Computed values

| Compound | Case | Method | Remark | Result |
|---|---|---|---|---|
| Zn2SnO4 (P4122) with Ga on 12.5% of the Zn sites (3.1×10²¹ cm⁻³) | periodic array of neutral dopants, site beside 6 O, at the undoped r2SCAN lattice, site symmetry 2, no spin-orbit coupling | TASK on r2SCAN geometries | not checked against measurements; another form is close in energy, and other methods may prefer it | Fermi level position above the CBM (pristine host, same electron density, compensating jellium) 1.843 eV |
| crystalline InGaZnO4 (R3m) containing 4.9×10²⁰ cm⁻³ of substitutional W on 4% of the Ga positions | crystal with Ga and Zn in separate layers, periodic array of neutral dopants, at the undoped r2SCAN lattice, site symmetry 3m, no spin-orbit coupling | TASK on r2SCAN geometries | not checked against measurements; another form is close in energy, and other methods may prefer it | penetration of the Fermi level into the conduction band 0.707 eV |
| Si-doped BP (F-43m, 3.12% of B sites substituted, 1.3×10²¹ cm⁻³) | periodic array of neutral dopants, at the undoped r2SCAN lattice, no spin-orbit coupling | LAK on r2SCAN geometries | not checked against measurements | penetration of the Fermi level into the conduction band 0.290 eV |
| Br:CdS in the wurtzite (P6₃mc) structure at [Br] = 2.8×10²⁰ cm⁻³, i.e. 1.39% of the S sites | periodic array of neutral dopants, at the undoped r2SCAN+rVV10 lattice, no spin-orbit coupling | TASK on r2SCAN geometries | not checked against measurements | Fermi level position above the CBM (pristine host, same electron density, compensating jellium) 0.574 eV |
| I-doped CdTe (F-43m, 9.0×10²⁰ cm⁻³, 6.25% of Te sites substituted) | periodic array of neutral dopants, at the undoped r2SCAN+rVV10 lattice, no spin-orbit coupling | TASK on r2SCAN geometries | not checked against measurements; the sampled k-points may miss some valleys | penetration of the Fermi level into the conduction band 1.024 eV |
| GaSb (F-43m) with S on 3.12% of the Sb sites (5.5×10²⁰ cm⁻³) | periodic array of neutral dopants, at the undoped r2SCAN+rVV10 lattice, no spin-orbit coupling | LAK on r2SCAN geometries | not checked against measurements | E_F − E_C (rigid-band approximation, undoped host at the same electron concentration) 0.464 eV; rigid-band density of states at the Fermi level of the undoped host at the same electron concentration 3.2e+21 per eV per cm³ |
| S-doped InSb (F-43m, 4.5×10²⁰ cm⁻³, 3.12% of Sb sites substituted) | periodic array of neutral dopants, at the undoped r2SCAN+rVV10 lattice, no spin-orbit coupling | HSE06 on r2SCAN geometries | not checked against measurements | E_F − E_C (rigid-band approximation, undoped host at the same electron concentration) 0.979 eV; rigid-band density of states at the Fermi level of the undoped host at the same electron concentration 2.5e+21 per eV per cm³ |
| MgZnO2 (Pmc2₁) with 3.12% Ce on the Mg site, 6.6×10²⁰ Ce atoms/cm³ | ordered alloy, periodic array of neutral dopants, at the undoped r2SCAN lattice, no spin-orbit coupling | LAK on r2SCAN geometries | not checked against measurements | penetration of the Fermi level into the conduction band 0.720 eV |